WC gives IrGe in Pnma a density of states within about 0.2 eV of the Fermi energy of 0.556 states/eV per atom.